Calculated properties

Ir<sub>3</sub>Mo in #194 by HSE06 => density of states within about 0.4 eV of the Fermi level 0.466 states/eV per atom